Computed values

PBE run on Al2Ag2CoTi in Amm2, #38 finished: energy of formation = -0.11 eV/atom
PBEsol run on In2CaC2 in P2/m, #10 finished: energy of formation = 0.85 eV/atom
r2SCAN run on Al5CuNi in R3m, #160 (remark: doubtful: it includes the strain energy of another functional's geometry) finished: energy of formation = -0.16 eV/atom
LAK run on Nb2W2S7Se in Pm, #6 (remark: doubtful: it includes the strain energy of another functional's geometry) finished: energy of formation = -0.95 eV/atom
PBEsol run on TiP-type HfP finished: energy of formation = -1.37 eV/atom
PBE run on NbC in P63/mmc finished: energy of formation = -0.47 eV/atom; vs lab value: NbC (Fm-3m): formation enthalpy -140.45 kJ/mol (298 K)
WC run on AgIr in P-6m2, #187 (remark: doubtful: it includes the strain energy of another functional's geometry) finished: energy of formation = 0.40 eV/atom
LDA run on SnGeSe2 in Cmc21, #36 (remark: doubtful: it includes the strain energy of another functional's geometry) finished: energy of formation = -0.29 eV/atom
rev-vdW-DF2 run on SnRu3Nb3GeSi2 in Pm, #6 finished: energy of formation = -0.23 eV/atom
r2SCAN run on TiSnMg2O6 in Pmm2, #25 finished: energy of formation = -2.45 eV/atom
PBE+D3(BJ) run on MoN in I4/mmm finished: energy of formation = -0.20 eV/atom; vs lab value: MoN (phase not stated): formation enthalpy -17 kcal/mol
PBE run on TiPdGe in P-62m finished: energy of formation = -0.68 eV/atom